Computed values

thortveitite (scandium pyrosilicate) (C2/m), -1.5% isotropic strain within the (100) plane / mBEEF / energy relative to the unstrained structure 4.717 meV atom⁻¹ / average in-plane stress (σ_xx + σ_yy)/2 (tensile > 0) -4.173 GPa
AlInSbBi (Pmm2), -2.4% biaxial strain in the (010) plane / r2SCAN / energy relative to the unstrained structure 11.03 meV atom⁻¹ / average in-plane stress (σ_xx + σ_yy)/2 (tensile > 0) -2.220 GPa
VFe3 (Pm-3m), +0.5% uniaxial strain along [111] / CHGNet 0.3.0 (machine-learned potential) / energy relative to the unstrained structure 0.214 meV atom⁻¹ / uniaxial stress (tension positive) 1.155 GPa
AgTlTe (Pnma), +1.6% biaxial strain in the (001) plane, other dimensions held / PET-OMat-S (machine-learned potential) / energy relative to the unstrained structure 2.916 meV atom⁻¹ / average in-plane stress (σ_xx + σ_yy)/2 (tensile > 0) 0.967 GPa